Task: estimate the r2SCAN result for the Hf_Si defect in 4H-carborundum (lowest-energy configuration for each charge state) (remark: not checked against measurements).
Answer: lowest principal value of the elastic dipole (positive if it expands the crystal) (charge 0) 10.5 eV, middle principal value of the elastic dipole (positive if it expands the crystal) (charge 0) 16.0 eV and highest principal value of the elastic dipole (positive if it expands the crystal) (charge 0) 16.0 eV

Q: What does HSE06 give for the S_i defect in monoclinic hafnium(IV) oxide (at the energy minimum of the migration path) (remark: a rival form or path lies close; not checked against measurements)?
A: The lowest principal value of the elastic dipole (positive if it expands the crystal) (charge +2, Fermi level at the valence band top) is 10.1 eV, the middle principal value of the elastic dipole (positive if it expands the crystal) (charge +2, Fermi level at the valence band top) is 12.6 eV and the highest principal value of the elastic dipole (positive if it expands the crystal) (charge +2, Fermi level at the valence band top) is 20.7 eV.